{"compound": "As vacancy near the Al2O3/GaAs(001) interface with As termination", "system": "0.7 Å into the GaAs from interface 1, the upper As-terminated (001) face of GaAs against Al2O3, at a site bonded to 2 Al + 2 Ga", "method": "HSE06", "remark": "one site in one model; one charge is only metastable; the defect moves or rebonds away from this site; includes a wider rearrangement of the stack; this method missed its lab check", "+1/0 trap level above the GaAs valence band edge [eV]": -0.01, "trap level (+1/0) below EC of GaAs [eV]": 1.26, "(+1/0) charge transition level above the VBM of amorphous Al2O3 [eV]": 3.97, "conduction band minimum of amorphous Al2O3 minus the (+1/0) charge transition level [eV]": 1.47}